(Ga, V) co-doped monoclinic HfO₂ (P21/c) with 9.38% Ga and 9.38% V on the cation sites, fully relaxed, single Hf₂₆Ga₃V₃O₆₄ SQS by r2SCAN+rVV10 => ECN of Ga 5.0, average length of bonds to Ga 1.950 Å, ECN of Hf 6.4, average length of bonds to Hf 2.110 Å, ECN of V 4.4, average length of bonds to V 1.808 Å